Ta<sub>5</sub>Hf<sub>3</sub>N<sub>8</sub> (Amm2, #38)
functional: WC
density of states within about 0.4 eV of the Fermi level: 0.324 states/eV per atom

Al<sub>2</sub>TaHf<sub>3</sub>C<sub>2</sub> (P-3m1, #164), P-3m1 ordering, 17% unlike pairs
functional: DFT (LDA)
density of states within about 0.4 eV of the Fermi level: 0.321 states/eV per atom

CoPtSe4 (C2/m)
functional: hybrid DFT (HSE06)
density of states within about 0.4 eV of the Fermi level: 0.242 states/eV per atom

Zr<sub>3</sub>VSe<sub>5</sub>Te<sub>3</sub> (P3m1, #156), cell parameters taken from VPt<sub>3</sub>Se<sub>5</sub>Te<sub>3</sub>
functional: r²SCAN+rVV10
density of states within about 0.4 eV of the Fermi level: 0.371 states/eV per atom
spin polarisation near the Fermi level: 40.12 %
largest spin moment on one atom: 1.744 μB

PtRuHf<sub>2</sub> (Pmmm, #47)
functional: DFT (r2SCAN)
density of states within about 0.4 eV of the Fermi level: 0.711 states/eV per atom

Ga<sub>3</sub>FeMn<sub>2</sub> (P4/mmm, #123)
functional: MS-PBEl
density of states within about 0.4 eV of the Fermi level: 0.468 states/eV per atom
spin polarisation near the Fermi level: -17.33 %
largest spin moment on one atom: 2.791 μB

La4ZnAg2Ga (R3m), R3m order with 75% unlike pairs
functional: DFT (r2SCAN)
density of states within about 0.4 eV of the Fermi level: 0.951 states/eV per atom
energy relative to the R-3m order with 100% unlike pairs: -3.463 meV/atom

alpha-titanium aluminium carbide 312, strained +1.5% in shear between [1-100] and [0001]
functional: r²SCAN+D3(BJ)
density of states within about 0.4 eV of the Fermi level: 0.294 states/eV per atom
energy relative to the unstrained cell: 1.187 meV/atom
shear stress: 2.042 GPa

In<sub>5</sub>Ni (I4/mcm, #140)
functional: DFT (LDA)
density of states within about 0.4 eV of the Fermi level: 0.361 states/eV per atom

In<sub>2</sub>Ni<sub>5</sub> (Cccm, #66)
functional: HSE12s
density of states within about 0.4 eV of the Fermi level: 0.414 states/eV per atom

Co<sub>10</sub>WNb (P312, #149), P = 1.5 GPa
functional: DFT-PBEsol
density of states within about 0.4 eV of the Fermi level: 1.344 states/eV per atom
spin polarisation near the Fermi level: -26.11 %
largest spin moment on one atom: 1.032 μB

Pd<sub>8</sub>Pt<sub>4</sub>TiZr<sub>3</sub> (I4/mmm, #139)
functional: hybrid DFT (HSE06)
density of states within about 0.4 eV of the Fermi level: 0.337 states/eV per atom

Fe<sub>3</sub>RuTi<sub>4</sub> (I4/mmm, #139), P = 4 GPa
functional: v2-sregTM
remark: doubtful: the average over energy may be far from the value at the Fermi level itself, and can even change the other way
density of states within about 0.4 eV of the Fermi level: 0.341 states/eV per atom

Ge2Te3 (Pnma)
functional: rev-vdW-DF2
density of states within about 0.4 eV of the Fermi level: 0.194 states/eV per atom

Fe2Pt2Ni7 (C2/m)
functional: DFT-PBEsol
density of states within about 0.4 eV of the Fermi level: 1.221 states/eV per atom
spin polarisation near the Fermi level: -44.25 %
largest spin moment on one atom: 2.694 μB

Sc6Zn4CdSi (Cmmm)
functional: r²SCAN+SOC
density of states within about 0.4 eV of the Fermi level: 0.645 states/eV per atom

PbCu<sub>3</sub> (R-3m, #166)
functional: MS-B86bl
density of states within about 0.4 eV of the Fermi level: 0.309 states/eV per atom

Ga<sub>4</sub>Hf<sub>5</sub> (P6<sub>3</sub>/mcm, #193)
functional: DFT-PBEsol
density of states within about 0.4 eV of the Fermi level: 0.854 states/eV per atom

ordered NbSe<sub>0.5</sub>S<sub>0.5</sub> (Cm, #8)
functional: DFT (r2SCAN)
density of states within about 0.4 eV of the Fermi level: 0.615 states/eV per atom
energy relative to the Pmm2 order with 25% unlike pairs: -0.887 meV/atom

C<sub>10</sub>H<sub>8</sub>Cl<sub>2</sub>AgI<sub>2</sub>N<sub>2</sub> (P-1, #2), (001)-plane biaxial strain: -3.6%, cell clamped out of plane
functional: r²SCAN+D3(BJ)
density of states within about 0.4 eV of the Fermi level: 0.109 states/eV per atom
energy relative to the unstrained cell: 4.119 meV/atom
mean in-plane stress, positive in tension: -1.578 GPa

HfZrCu2Ga2 (P-6m2), P-6m2 order with 25% unlike pairs
functional: DFT (r2SCAN)
density of states within about 0.4 eV of the Fermi level: 0.467 states/eV per atom

Ta<sub>3</sub>BaO<sub>8</sub> (C2/m, #12), cell parameters taken from BaV<sub>3</sub>O<sub>8</sub>
functional: DFT-PBEsol
density of states within about 0.4 eV of the Fermi level: 0.278 states/eV per atom

WNbS<sub>5</sub> (P2<sub>1</sub>/m, #11)
functional: hybrid DFT (HSE06)
density of states within about 0.4 eV of the Fermi level: 0.091 states/eV per atom

Zr2CoIn8 (P4/mmm)
functional: rVV10
density of states within about 0.4 eV of the Fermi level: 0.472 states/eV per atom

BiSc<sub>3</sub>N<sub>2</sub> (P6<sub>3</sub>/mmc, #194)
functional: TM
density of states within about 0.4 eV of the Fermi level: 0.374 states/eV per atom

Cd<sub>5</sub>FeZr<sub>6</sub> (Immm, #71)
functional: DFT (LDA)
density of states within about 0.4 eV of the Fermi level: 0.795 states/eV per atom

Cu<sub>2</sub>Mg<sub>2</sub>Cd<sub>3</sub>As<sub>4</sub> (P-3m1, #164)
functional: SCAN
density of states within about 0.4 eV of the Fermi level: 0.174 states/eV per atom

Au6In5 (C2/m), -4.5% uniaxial strain along [100]
functional: DFT (r2SCAN)
density of states within about 0.4 eV of the Fermi level: 0.321 states/eV per atom
energy relative to the unstrained cell: 8.707 meV/atom
uniaxial stress, positive in tension: -2.864 GPa

InBAs<sub>2</sub> (Cm, #8)
functional: DFT-PBEsol
density of states within about 0.4 eV of the Fermi level: 0.122 states/eV per atom

FeRu4CoAl6 (Amm2)
functional: DFT (r2SCAN)
remark: not the ground state
density of states within about 0.4 eV of the Fermi level: 0.528 states/eV per atom
spin polarisation near the Fermi level: -37.82 %
largest spin moment on one atom: 2.518 μB

BiBa<sub>4</sub>O<sub>6</sub> (R-3c, #167), (10-10)-plane biaxial strain: +2.4%, cell clamped out of plane
functional: optPBE-vdW
density of states within about 0.4 eV of the Fermi level: 0.236 states/eV per atom

La<sub>2</sub>AsSe (Pmmn, #59)
functional: DFT (r2SCAN)
density of states within about 0.4 eV of the Fermi level: 0.420 states/eV per atom